Computed values

When an O atom (bonded to 2 Al at 1.75 to 1.76 Å and 1 Hf at 2.11 Å; 2.4 Å from the defect's centre; 0.9 Å into the amorphous Al2O3 from the interface) at interstitial H (charge -1; 0.1 Å into the amorphous HfO2 from the interface) in a stack of amorphous HfO2 on amorphous Al2O3 is calculated with HSE06 ΔSCF (remark: atoms' shifts narrowly missed their lab check; one small model of the interface; includes a wider rearrangement of the stack), the O 1s chemical shift from the average binding energy in the bulk-like region of the amorphous Al2O3 in the absence of the defect is 0.14 eV. When InAlP2 (P-4m2) with 1.56% of the P sites occupied by Te (3.4×10²⁰ cm⁻³) (ordered alloy, neutral dopants in a periodic supercell, undoped r2SCAN lattice parameters, without SOC) is calculated with r²SCAN (remark: not checked against measurements), the change in energy on doping of the lowest level arising from the conduction band edge splitting is -0.091 eV, the spectral weight of the lowest CBM-derived level is 47 %, the energy of the second-lowest split conduction-band-edge level in the doped crystal relative to the undoped edge is 0.008 eV and the Bloch spectral weight of the next-to-lowest level of the split CB edge is 50 %. We ran RPBE on a lone Al adatom on stepped Pd(111) at the B step (triangular microfacet) (remark: the adatom is metastable, as it's lower once it enters or rearranges the surface; the slab's magnetism may be an artefact) and found that its E(step foot) − E(terrace) is -0.898 eV. When the aqueous cleavage of the Si-O bond of Si(OH)F2-OH by F⁻ with NH4⁺ (3 further explicit waters, etchant at 1 mol/L, its parts already together, an alternative to the lowest path found, associative path) is calculated with PBE0-D3(BJ)/SMD//B3LYP-D4 (remark: this method missed its lab check), the largest free energy barrier at 25 °C measured from the reactants or any preceding minimum is 60.7 kJ mol⁻¹.